Simulation summary

CsHgZn3As3 (#25) was studied in r2SCAN+rVV10, where its volume equals 24.0 Å³ per atom. LuTeCl (#129) was studied in r2SCAN meta-GGA, where its lowest optical phonon at the zone centre (negative if imaginary) equals 58.11 cm⁻¹. Within GGA-PBEsol, InGaAlN3 (#156) ((11-20) biaxial strain, ε_∥ = -3%, ε_⊥ = 0) is found to have an energy relative to the unstrained cell of 31.21 meV/atom and a mean in-plane stress, positive in tension of -14.04 GPa. orthorhombic cadmium stannate (biaxially strained by -1.2% in the (100) plane) was studied in HSE06 hybrid DFT (remark: without LO-TO splitting), where its top optical phonon equals 627 cm⁻¹. Within HSE06 hybrid DFT, Ta3B2S (#194) is found to have a density of states within about 0.4 eV of the Fermi level of 0.277 states/eV per atom. TaPt5 (#65) was studied in HSE06 hybrid DFT, where its volume equals 15.4 Å³ per atom. Within LAK, HfFeGa5 (#123) (-1.2% uniaxial deformation along [100]) is found to have a theoretical band gap of 0.00 eV. ordered Mg0.5Zn0.5Te (#31) was studied in r2SCAN meta-GGA, where its theoretical smallest direct gap equals 2.266 eV. Within PET-OMat-S+D3(BJ) (machine-learned potential), MgZn2In2Se6 (#1) is found to have an energy of formation of -0.68 eV per atom. FePdCu2 (P4mm) (+2% uniaxial strain along [100], other dimensions held) was studied in r2SCAN meta-GGA, where its theoretical band gap equals 0.00 eV. HfTa4Mo (#2) was studied in N12, where its theoretical band gap equals 0.00 eV. Sr2PbSnO6 (#14) was studied in r2SCAN meta-GGA, where its volume equals 14.0 Å³ per atom.